Computed values

1L TiS<sub>3</sub> supported on ZrSiS by r2SCAN+rVV10 => ideal work of separation (unrelaxed) 0.344 J/m2, interface distance d 3.144 Å, work function Φ of the contact 4.843 eV, vacuum-level shift ΔE<sub>vac</sub> upon sheet adsorption 0.198 eV